Calculated properties

We ran r2SCAN with semicore states on an O atom (bonded to 2 In and 2 Ga at 1.89 to 2.21 Å) in amorphous InGaZnO4 (cooled at 270 K/ps) (defect-free, quenched sample 4) (remark: such values missed their lab check; a learned potential made the glass) and found that its quadrupole coupling C_Q of ¹⁷O is -0.91 MHz. We ran r2SCAN-D4//ωB97X-D3(BJ) on the gas-phase dissociative ionization e⁻ + In(iPr-fmd)2 → In(iPr-fmd) + iPr-fmd⁺ (rearranged) + 2 e⁻ (iPr-fmd: N,N'-diisopropylformamidinato) (remark: not checked against measurements) and found that its thermochemical threshold energy at 0 K is 7.34 eV. We ran RPBE on r2SCAN+rVV10 geometries on a single Sn atom on free-standing graphene with an N-doped divacancy (4 rim C atoms replaced by N) (remark: the same calculation in r2SCAN+rVV10 missed its lab check) and found that its binding energy (at its deepest site, against the free atom, positive if bound) is 4.25 eV, its energy relative to the free atom (at the transition state for passing through) is -0.66 eV, its energy relative to an adatom on the pristine sheet (at its deepest site) is -4.28 eV and its energy relative to an adatom on the pristine sheet (at the transition state for passing through) is -0.69 eV. When an F atom (bonded to Hf of the surface) of reacted ClF3 (split into ClF (with no bond to the surface) and 2 × F (on Hf)) on a-HfO2 functionalized with OH at 6.7 groups/nm² (adsorbed at an areal density of 0.84/nm²) is calculated with PBEsol ΔSCF on r2SCAN+rVV10 geometries (remark: not checked against measurements; one small patch, and a learned potential made the glass; other products may be lower), the core-level F 1s binding-energy shift (relative to F bonded to Cl in gaseous ClF3, the mean over its unlike such atoms) is -4.87 eV. We ran rev-vdW-DF2 on a single O atom bound to the Ir(111) slab already carrying 1.9 C2H5C5H4 fragments per nm² (surface cell area 1.61 nm²) and found that its shortest bond from adsorbate O to surface Ir is 2.07 Å. When the reaction aniline → NHPh* + H* (dissociative adsorption) on pristine Co(0001) surface (0.84 nm² surface cell) is calculated with r2SCAN+rVV10 (remark: not checked against measurements), the adsorption energy before reaction (negative if bound) is -2.08 eV, the reaction energy (from the separated reactants to the product) is -1.69 eV and the reaction energy (from the separated reactants to the product, at the best site found) is -2.29 eV. When gaseous MoMe3⁺ (triplet, cation of: trimethylmolybdenum) is calculated with ωB97X-D3(BJ), the Hirshfeld charge on the Mo atom is 0.92 e, the least positive Hirshfeld charge on one methyl ligand is 0.00 e, the most positive Hirshfeld charge on one methyl ligand is 0.07 e, the Hirshfeld spin population on the Mo atom is 1.84, the lowest Hirshfeld spin population on one methyl ligand is 0.04 and the highest Hirshfeld spin population on one methyl ligand is 0.06. When electron ionization of gaseous P(SH)2 with neutral loss of P(SH) to leave SH⁺ and 2 free electrons is calculated with PBE0-D3(BJ)//ωB97X-D3(BJ) (remark: not checked against measurements; a ground state's spin is unsure), the thermochemical threshold energy at 0 K is 13.16 eV. When Al/Ta co-substituted rutile TiO2 (1 Al and 1 Ta per 8 f.u., each replacing one Ti) (lowest-energy arrangement considered, +2% biaxial epitaxial strain, (001) film, space group Cm, ideal rutile axes ordered a ≤ b, single-domain state at 0 K with strain held fixed) is calculated with r2SCAN+rVV10 with PBEsol's Born charges and ε∞ (remark: this method missed its lab check; the cell is polar, so this may be a frozen ferroelectric's response; undoped rutile TiO2 comes out much too soft), the mean static permittivity is 124, the static permittivity normal to the film is 93.6, the static permittivity along a is 139, the static permittivity along b is 139 and the static permittivity along c is 93.6. We ran ωB97M-V/SMD//B3LYP-D4 on the fourth transition state in the aqueous cleavage of the Si-O bond of Si(OSiH3)2(OCH3)-OSiH3 (a cluster model of SiO2) by water (helped by H3PO4) (3 further explicit waters, etchant at 1 mol/L, associative path; at this point: Si-O breaks and 3 H transfers) and found that its Si-O Wiberg bond order (bond to the leaving group) is 0.25, its intrinsic atomic orbital charge on the central Si is 1.88 e and its intrinsic atomic orbital charge on the leaving O is -0.86 e. We ran a mean-field microkinetic model on r2SCAN+rVV10//rev-vdW-DF2 (worse than guessing on published processes) on thermal ALD of Ru on Ru(0001) using Ru(chd)(CO)3 and (CH3)3CNH2 (doses: 10 Pa for 2 s then 100 Pa for 10 s, with 5 s purges, chd: 1,3-cyclohexadiene) (remark: this model missed its lab check; the model has no sink for the precursor's carbon, so any that stays limits growth; unlimited, CVD-like growth from an endless supply of gas, with solid C favoured) and found that its net Ru growth per cycle (200 °C) is 1.3 atoms/nm², its net Ru growth per cycle (300 °C) is 67 atoms/nm² and its net Ru growth per cycle (400 °C) is 9600 atoms/nm². We ran HSE06 (partly with r2SCAN force constants) + T-matrix and Boltzmann transport on H on As's site in zinc-blende InAs (F-43m) (charge +2, H relaxed off the site, like an interstitial beside a vacancy, no free-carrier scattering, 1e20 defects/cm³) (remark: the same calculation in r2SCAN missed its lab check on dopants that give free carriers) and found that its lattice thermal conductivity at 300 K (with only the defect's mass change) is 23.6 W/(m K).